Calculated properties

triclinic C16H12N8Se2 (#2)
functional: SCAN0
theoretical band gap: 3.72 eV

tetragonal Al2GeTe (#122), under 4 GPa
functional: GW (G0W0 from PBEsol)
theoretical band gap: 1.49 eV

trigonal Ba2Li6In (#164), -1.5% axial strain in the [0001] direction
functional: HSE06
theoretical band gap: 0.00 eV

rhombohedral ordered Sn1.5GeSi0.5N4 (#160), +0.5% axial strain in the [1-100] direction
functional: BEEF-vdW
theoretical smallest direct gap: 0.849 eV